First-principles data

With r2SCAN ΔSCF on r2SCAN+rVV10 geometries, we obtain for an O atom (bonded to N of the surface) of reacted O3 (split into HO2 (with H from the slab, on Hf) and H2NO (with NH2 from the slab, with no bond to the surface)) on HfO2(001) (monoclinic, aminated, 3.8 bridging NH2 + 3.8 bridging OH per nm²) (surface coverage 0.95 nm⁻²) (remark: not checked against measurements; the surface is metastable, as it has a lower form; other products may be lower) an O 1s BE shift due to initial-state effects (reference: O attached to one O in an isolated O3 molecule) of -2.21 eV.